Task: estimate the r2SCAN result for rhombohedral Mg3MoO6 (R-3).
Answer: magnetization M 0.0 μB/atom

Task: estimate the r2SCAN result for ZnPt3O7 (R-3).
Answer: magnetization M 0.0 μB/atom

Q: What does r2SCAN+rVV10 give for orthorhombic Ba9Bi2Te6 (Cmcm)?
A: The magnetization M is 0.0 μB/atom.

Task: estimate the r2SCAN result for OsSi2P4 (Cc).
Answer: magnetization M 0.0 μB/atom

Q: What does r2SCAN give for orthorhombic gallium(III) sulfide (Ga2S3) (C222_1)?
A: The magnetization M is 0.0 μB/atom.

Q: What does HSE06 give for orthorhombic Be3WN4 (Pmn2_1)?
A: The magnetization M is 0.0 μB/atom.

Q: What does r2SCAN+rVV10 give for trigonal B4As3S4 (P-3)?
A: The magnetization M is 0.0 μB/atom.

Q: What does r2SCAN+rVV10 give for tetragonal AgCu2AsSe4 (I-42m)?
A: The magnetization M is 0.0 μB/atom.

Q: What does r2SCAN give for Cu2Sb-type MnFeAs (remark: the magnetic order is undecided)?
A: The magnetization M is 0.9 μB/atom.

Task: estimate the r2SCAN+D4 result for triclinic B4As4S7 (P-1).
Answer: magnetization M 0.0 μB/atom

Task: estimate the PBEsol result for tetragonal La2Ru2Al2B (I4/mmm).
Answer: magnetization M 0.0 μB/atom

Task: estimate the r2SCAN+rVV10 result for orthorhombic Sc4C3 (Cmmm) (remark: the magnetic order is undecided).
Answer: magnetization M 0.1 μB/atom